With HSE06, we obtain for Ni2InSn (P63/mmc) a V/N of 16 Å^3/atom.
Calculations on Zr3SnO8 (I-42m) with PBEsol yield a V/N of 11 Å^3/atom.